Al1 Sb2 Tl1 (space group #115) by MACE-MPA-0+D3(BJ) (machine-learned potential) => modulus of rigidity (Hill average) 16.68 GPa, isotropic Young's modulus in the Voigt–Reuss–Hill (VRH) scheme 45.16 GPa, elastic stiffness coefficient c11 79.82 GPa, elastic stiffness coefficient c12 31.63 GPa, elastic stiffness coefficient c13 44.36 GPa, elastic stiffness coefficient c33 63.70 GPa
Ba3ZrSn2O9 (space group P-3m1) by SevenNet-0+D3(BJ) (machine-learned potential) => modulus of rigidity (Hill average) 86.32 GPa, isotropic Young's modulus in the Voigt–Reuss–Hill (VRH) scheme 216.7 GPa, elastic stiffness coefficient c11 261.0 GPa, elastic stiffness coefficient c12 89.48 GPa, elastic stiffness coefficient c13 92.04 GPa, elastic stiffness coefficient c33 258.8 GPa
ordered Ga₀.₈In₀.₂N (space group #166) by MACE-MPA-0 (machine-learned potential) => modulus of rigidity (Hill average) 101.8 GPa, isotropic Young's modulus in the Voigt–Reuss–Hill (VRH) scheme 260.3 GPa, elastic stiffness coefficient c11 359.4 GPa, elastic stiffness coefficient c12 131.4 GPa, elastic stiffness coefficient c13 94.73 GPa, elastic stiffness coefficient c33 400.4 GPa
Bi1 Ga1 O3 (space group #221) by PBE => modulus of rigidity (Hill average) 89.45 GPa, isotropic Young's modulus in the Voigt–Reuss–Hill (VRH) scheme 228.8 GPa, elastic stiffness coefficient c11 283.1 GPa, elastic stiffness coefficient c12 117.2 GPa, elastic stiffness coefficient c44 94.05 GPa
zinc-blende CdS (space group F-43m) by r2SCAN+rVV10 => modulus of rigidity (Hill average) 15.88 GPa, isotropic Young's modulus in the Voigt–Reuss–Hill (VRH) scheme 43.96 GPa, elastic stiffness coefficient c11 74.41 GPa, elastic stiffness coefficient c12 57.71 GPa, elastic stiffness coefficient c44 24.39 GPa [measured: CdS (hexagonal, P63mc): shear modulus = 15 GPa (polycrystal, 293 K), Young's modulus = 42 GPa (293 K, polycrystal average from single-crystal data)]
Na6SbBi (space group P-6m2) by PET-MAD-S 1.6 (machine-learned potential) => modulus of rigidity (Hill average) 10.98 GPa, isotropic Young's modulus in the Voigt–Reuss–Hill (VRH) scheme 27.82 GPa, elastic stiffness coefficient c11 42.85 GPa, elastic stiffness coefficient c12 15.79 GPa, elastic stiffness coefficient c13 4.80 GPa, elastic stiffness coefficient c33 42.86 GPa
ordered Sc₀.₅In₀.₅N (space group #141) by SevenNet-0+D3(BJ) (machine-learned potential) => modulus of rigidity (Hill average) 92.30 GPa, isotropic Young's modulus in the Voigt–Reuss–Hill (VRH) scheme 237.1 GPa, elastic stiffness coefficient c11 292.7 GPa, elastic stiffness coefficient c12 129.1 GPa, elastic stiffness coefficient c13 125.4 GPa, elastic stiffness coefficient c33 302.4 GPa
B6N5As (space group Cm) by PBEsol => modulus of rigidity (Hill average) 263.3 GPa, isotropic Young's modulus in the Voigt–Reuss–Hill (VRH) scheme 609.1 GPa, ν_H 0.157, theoretical Vickers hardness (H_v, empirical model) 39.76 GPa, longitudinal sound speed in the polycrystalline material 12.51 km/s
Cd2HgS2Se (space group Imm2) by Stillinger-Weber (force field) => modulus of rigidity (Hill average) 32.00 GPa, isotropic Young's modulus in the Voigt–Reuss–Hill (VRH) scheme 81.35 GPa, ν_H 0.271, longitudinal sound speed in the polycrystalline material 4.093 km/s, S-wave velocity of the polycrystalline material 2.294 km/s, Debye temperature from elastic constants 257.0 K
Cd2 Hg1 S1 Se2 (space group #119) by PBE => modulus of rigidity (Hill average) 15.17 GPa, isotropic Young's modulus in the Voigt–Reuss–Hill (VRH) scheme 41.05 GPa, elastic stiffness coefficient c11 71.96 GPa, elastic stiffness coefficient c12 27.60 GPa, elastic stiffness coefficient c13 40.75 GPa, elastic stiffness coefficient c33 57.23 GPa
tetragonal WO₃ (space group #129) by PET-OMAD-S (machine-learned potential) => modulus of rigidity (Hill average) 94.73 GPa, isotropic Young's modulus in the Voigt–Reuss–Hill (VRH) scheme 240.3 GPa, relative energy vs. the P4̄21m polymorph 3.75 meV per atom, ν_H 0.268, longitudinal sound speed in the polycrystalline material 6.577 km/s, S-wave velocity of the polycrystalline material 3.700 km/s
Y3ScP4 (space group Pm-3m) by PET-MAD-S 1.6 (machine-learned potential) => modulus of rigidity (Hill average) 61.09 GPa, isotropic Young's modulus in the Voigt–Reuss–Hill (VRH) scheme 147.2 GPa, elastic stiffness coefficient c11 204.2 GPa, elastic stiffness coefficient c12 22.37 GPa, elastic stiffness coefficient c44 46.59 GPa, ν_H 0.204
Al3AsSb2 (space group P3m1) by PET-OMAD-S (machine-learned potential) => modulus of rigidity (Hill average) 29.31 GPa, isotropic Young's modulus in the Voigt–Reuss–Hill (VRH) scheme 74.56 GPa, elastic stiffness coefficient c11 98.53 GPa, elastic stiffness coefficient c12 34.50 GPa, elastic stiffness coefficient c13 29.13 GPa, elastic stiffness coefficient c33 107.6 GPa
CuAu-ordered Ga2PAs (space group P-4m2) by PET-OMAD-S+D3(BJ) (machine-learned potential) => modulus of rigidity (Hill average) 39.76 GPa, isotropic Young's modulus in the Voigt–Reuss–Hill (VRH) scheme 101.5 GPa, elastic stiffness coefficient c11 137.7 GPa, elastic stiffness coefficient c12 30.05 GPa, elastic stiffness coefficient c13 57.98 GPa, elastic stiffness coefficient c33 111.3 GPa
PbGe5 (space group P21) by PET-MAD-S 1.6 (machine-learned potential) => modulus of rigidity (Hill average) 27.82 GPa, isotropic Young's modulus in the Voigt–Reuss–Hill (VRH) scheme 69.98 GPa, ν_H 0.258, longitudinal sound speed in the polycrystalline material 3.555 km/s, S-wave velocity of the polycrystalline material 2.031 km/s, Debye temperature from elastic constants 234.9 K
Al1 Ca2 Nb1 O6 (space group #123) by MACE-MPA-0 (machine-learned potential) => modulus of rigidity (Hill average) 92.67 GPa, isotropic Young's modulus in the Voigt–Reuss–Hill (VRH) scheme 237.3 GPa, elastic stiffness coefficient c11 358.5 GPa, elastic stiffness coefficient c12 100.2 GPa, elastic stiffness coefficient c13 103.6 GPa, elastic stiffness coefficient c33 294.4 GPa